Simulation summary

crystal & space group & case & experimental value & method & remark & result \\
\hline
CSi$_7$ & P-4m2 & neutral $\mathrm{V_{Si}}$ center (site 2 of 4), 32-atom cell & - & SCAN & doubtful & density of states N(E) averaged over approximately E$_F$ ± 0.4 eV 0.137 states/eV per atom \\
Hf$_3$Ge$_3$N$_8$ & Imm2 & - & - & MACE-MPA-0 (machine-learned potential) & - & compression modulus 168 GPa \\
Ni$_3$Cl$_5$Br & Cm & - & - & rev-vdW-DF2 & doubtful & electron band mass 1.17 m₀ \\
Cd$_2$Zn$_2$SeTe$_3$ (11-20) surface & R3m & 4.4 Å film & - & PBE & - & calculated direct band gap 2.021 eV \\
H2CdO2 & P-3m1 & neutral H vacancy, 30-atom cell, from the pure elements & - & r2SCAN+D3(BJ) & - & defect formation enthalpy ΔH$_f$ 2.82 eV \\
MoN (10-10) surface & P6$_3$/mmc & 9.8 Å film & - & r2SCAN & doubtful: it includes the strain energy of another functional's geometry & E$_{surf}$ 2.16 J m-2 \\
tetragonal Al1 Br4 Cl2 Cs2 In1 & I4/mmm & - & - & SevenNet-0+D3(BJ) (machine-learned potential) & - & atomic volume 33.9 A^3/atom \\
Zn$_4$Se$_2$TeS (100) surface & I-42m & 14.2 Å film & - & r2SCAN & - & EA 3.77 eV \\
Ca$_3$MgF$_8$ & Pm-3m & - & - & PBE & doubtful: the cell and its end members may not have kept one structure & mixing enthalpy with respect to Fm-3m CaF$_2$ and Fm-3m MgF$_2$ 28.25 meV/atom \\
YPtZn & I4mm & - & - & MACE-MPA-0 (machine-learned potential) & - & lowest zone-center optical phonon frequency (negative if imaginary) 82.16 cm⁻¹ \\
WHfSe$_4$ & P1 & - & - & rev-vdW-DF2 & - & density of states N(E) averaged over approximately E$_F$ ± 0.4 eV 0.547 states/eV per atom \\
GeSi$_3$O$_8$ & P-4 & $\mathrm{Sb_{Si}}$ center (site 2 of 2), 1 in 6 & - & MACE-MPA-0 (machine-learned potential) & - & substitutional energy 5.81 eV \\
HfTiO4 & C2/m & (100) surface, 10.3 Å film & - & r2SCAN+rVV10 & - & E$_{surf}$ 1.27 J m-2 \\
Si$_2$SbAs$_3$O$_{14}$ & P3 & - & - & PBE+D2 & doubtful: it includes the strain energy of another functional's geometry & mixing enthalpy with respect to P63/m SiSb$_2$O$_7$ and P63/m SiAs$_2$O$_7$ 7.485 meV/atom \\
K$_3$GaP$_2$ (110) surface & C2/c & 21.8 Å film & - & PBE & - & EA 2.35 eV \\
CoSi$_2$ & - & thin (110)-oriented layer, about 10 Å thick & - & WC & - & WF 4.68 eV \\
CdO & - & thin (110)-oriented layer, about 8 Å thick & - & r2SCAN+D3(BJ) & doubtful & density of states N(E) averaged over approximately E$_F$ ± 0.2 eV 0.107 states/eV per atom \\
SrPd$_2$As$_2$ & P4/nmm & - & - & PBEsol & - & E$_{form}$ -0.80 eV per atom \\
GeSb$_2$Se$_4$ & R3m & $\mathrm{Cd_{Sb}}$ center (site 1 of 2), 1 in 8 & - & rev-vdW-DF2 & - & calculated ε(lowest unoccupied) − ε(highest occupied) 0.000 eV; calculated largest eigenvalue gap in the neighborhood of the Fermi level 0.211 eV \\
HfTi$_2$N$_3$ (110) surface & I4/mmm & 4.3 Å film & - & PBEsol & - & E$_{surf}$ 1.60 J m-2 \\
Zn$_5$Se$_4$Te (11-20) surface & R3m & 4.0 Å film & - & PBEsol & - & EA 2.85 eV \\
ZnTe & F-43m & - & band gap = 2.26 eV (cubic, 300 K) & PBE+D3 & - & calculated largest eigenvalue gap in the neighborhood of the Fermi level 1.173 eV; calculated ε(lowest unoccupied) − ε(highest occupied) 1.173 eV \\
chlorargyrite (AgCl) & - & (001) facet, 8.4 Å film & AgCl (Fm-3m): electron affinity = 3 eV & r2SCAN & - & EA 4.13 eV \\
In$_2$NAs & Pmn2$_1$ & - & - & r2SCAN & - & atomic volume 21.1 A^3/atom \\
MgZn$_2$S$_2$Se (11-20) surface & P3m1 & 5.9 Å film & - & PBEsol & - & ⟨d$_{NN}$⟩ 2.313 Å; vertical distance between the film's topmost and bottommost nuclei 4.344 Å; minimum interatomic distance 2.243 Å \\
Co2NiSi6 & I4/mmm & - & - & r2SCAN & - & density of states N(E) averaged over approximately E$_F$ ± 0.2 eV 0.226 states/eV per atom \\
BiAsN$_2$F$_2$ & C2/c & nanosheet, 1 layer & - & LDA & - & calculated band-gap energy 2.23 eV \\
Hf$_2$Zr$_3$S$_{10}$ & - & $\mathrm{Se_{S}}$ center (site 2 of 5) in a sheet, 1 in 20 & - & PBE & - & calculated largest eigenvalue gap in the neighborhood of the Fermi level 1.147 eV; calculated ε(lowest unoccupied) − ε(highest occupied) 1.147 eV \\
Sn3S3Te2Se & - & sheet & - & SevenNet-l3i5 (machine-learned potential) & doubtful: the cell and its end members may not have kept one structure & mixing energy relative to isostructural SnSSe and SnSTe sheets 3.618 meV/atom \\
zinc-blende GaAs & F-43m & (110) surface, 6.1 Å film & surface energy = 0.86 J/m² (zinc-blende, (110) face) & PBE & - & E$_{surf}$ 0.61 J m-2 \\
SrF$_2$ & I4/mmm & under -2.25% of biaxial strain in the (001) plane & - & HSE06 & - & calculated largest eigenvalue gap in the neighborhood of the Fermi level 9.163 eV; calculated ε(lowest unoccupied) − ε(highest occupied) 9.163 eV \\
PdF$_4$ & I4$_1$md & - & - & PBEsol & - & unit cell dimension a 6.578 Å; lattice parameter c 5.925 Å \\